First-principles data

According to HSE06 on r2SCAN geometries, an O atom (bonded to 3 In at 2.03 to 2.13 Å) in amorphous 4:1:1 indium-gallium-zinc oxide (quenched, defect-free, sample ID 3) (remark: such values missed their lab check; a learned potential made the glass) has a C_Q(¹⁷O) of 6.12 MHz. At the r²SCAN level, the sulfur-carbon pair (S_O–C_O) in monoclinic hafnia (No. 14) (charge +1, at a 3-fold site of O, C1 symmetry, local vibrational mode: the only one, shared by the defect's C and S) (remark: may lie within the host's longitudinal optical band) shows a fraction of the mode's kinetic energy localized on the defect's C atom of 0.76 and a fraction of the mode's kinetic energy localized on the defect's S atom of 0.19. According to r2SCAN with HSE06 band edges, interstitial O in ScAl7N8 (Cm) (an ordered alloy, in the growth that favours it most, with chemical potentials relative to the elements of -4.22 eV for O) (remark: a lower state may be missing; the host itself is unstable; the chemical potentials are unsure; not checked against measurements) has a formation energy (charge +2, Fermi level at VBM) of 3.29 eV, a formation energy (charge +1, Fermi level at VBM) of 3.42 eV, a formation energy (charge 0, Fermi level at VBM) of 4.61 eV, a formation energy (charge -1, Fermi level at VBM) of 8.12 eV, a formation energy (charge -2, Fermi level at VBM) of 11.05 eV and a formation energy for EF in the middle of the band gap of 4.61 eV. According to rev-vdW-DF2, the reaction SiCH3* + H* → CH4* + Si* on Si-terminated hexagonal MoSi2(10-11) (remark: not checked against measurements) has an energy change of the surface reaction, each species adsorbed on its own of 0.43 eV. According to r2SCAN+rVV10, antipolar orthorhombic (Pbca) Hf0.5Zr0.5O2 with Zn on 9.38% of the cation sites and compensating vacancies on 4.69% of the O sites (stress-free, one quasi-random Zr15Hf14Zn3O61 cell) has a volume per cation site of 33.27 Å3. At the harmonic transition-state theory on rev-vdW-DF2 level, the dissociation of adsorbed Mo(NH2)F3 into adsorbed Mo(NH2)F2 and F on Mo/N-terminated β-Mo2N(001) (remark: this method missed its lab check on barriers; an earlier saddle may be higher) shows a log10(k1/s⁻¹), forward step, T = 200 °C of 4.2, a log10(k1/s⁻¹), forward step, T = 300 °C of 5.8, a log10(k1/s⁻¹), forward step, T = 400 °C of 6.9 and a 300 °C reverse rate constant per site at unit coverages, log10(k/s⁻¹) of 8.2. According to PBE0-D3(BJ)//ωB97X-D3(BJ), the gas-phase dissociative ionization e⁻ + AlMeBr → AlMe⁺ + Br + 2 e⁻ (remark: not checked against measurements) has a thermochemical reaction threshold ΔE(0 K) of 10.74 eV. At the HSE06//r2SCAN+rVV10 level, F-exchanged β-Si3N4(0001) (initially 6.0 OH and 6.0 NH per nm², 6.0 OH per nm² replaced by F) (simulation cell with a 1.50 nm² cross-section parallel to the surface) (remark: the starting surface has a lower form) shows a vacuum potential energy step change from the unmodified surface, relative to the deep-slab potential of -0.31 eV. At the r²SCAN level, substitutional N on the O site in amorphous Ga-Zn-O (Ga:Zn = 2:1) (O site, defect-free cell: d(O–Ga) = 1.94, 2.13 Å, d(O–Zn) = 1.97, 1.98 Å) (remark: a learned potential made the glass; not checked against measurements, and a related check on crystals missed; the RPA puts such levels lower in energy; one site in one model) shows a (-/+) transition level below the conduction band of 1.62 eV. At the B2GP-PLYP-D3(BJ)//ωB97X-D3(BJ) level, gaseous ZnEt(tBu) (name: (tert-butyl)(ethyl)zinc) (remark: not checked against measurements; the ion is at best metastable) shows an EA (adiabatic) of -0.36 eV and a VDE of the anion of 0.28 eV. At the rev-vdW-DF2 with spin-orbit coupling level, a single MoS2 sheet placed on a single polar sheet of CuInP2Se6 (2×2 on 1×1 supercell, polar layer strained to match, on reversing its polarization from pointing away from MoS2 to pointing toward it) (remark: not checked against measurements) shows a change in valence band offset (MoS2 VBM minus polar-layer VBM) of -0.292 eV, a ΔCBO (MoS2 CBM − polar-layer CBM) of -0.325 eV and a change in the mean on-site electrostatic potential of MoS2 referenced to that of the polar layer of 0.310 V. According to transition-state theory on rev-vdW-DF2//r2SCAN+rVV10, dichlorobis(cyclopentadienyl)hafnium adsorbed on a full inhibitor layer of aniline (bound by aniline → C6H6N* + ½ H2; 1.9 per nm²), less one molecule per cell, on bare Ru(0001) slab (cell footprint 1.57 nm²) (remark: not checked against measurements; with estimated vibrations) has an activation energy for molecular desorption from the Arrhenius equation at 250 °C of 1.35 eV, a log10 of the first-order rate constant for molecular desorption in s⁻¹ at 150 °C of 3.1, a log10 of the first-order rate constant for molecular desorption in s⁻¹ at 250 °C of 6.2 and a log10 of the first-order rate constant for molecular desorption in s⁻¹ at 350 °C of 8.2.